Simulation summary

| Crystal | System | Functional | Remark | Harmonic vibrational wavenumber ν̃ [cm^-1] |
|---|---|---|---|---|
| pristine Si(001)(2×1) | band of the bend of OH bonded to Ge (one mode per cell) at the reacting site after the step H2O(g) → OH* + H* (at neighbouring atoms of two dimers in one row (bare Ge and bare Ge)), 2.4 nm² cell | DFT (PBEsol) | the product may have lower forms | 883 |
| β-Si3N4(0001) with 6.0 NH2 and 6.0 NH per nm² | band of the antisymmetric Si-C stretch of CH3 bonded to Si (mixed with the rock of CH3 bonded to Si; skeletal bend at Si bonded to two C and two N; the higher in wavenumber of 2 such; one mode per cell) at the reacting site after the step N-H* + SiMe3(NMe2) → N-SiMe2(NMe2)* + CH4, 1.5 nm² cell | DFT (PBEsol) | such values missed their lab check in r2SCAN+rVV10; the product may have lower forms | 762 |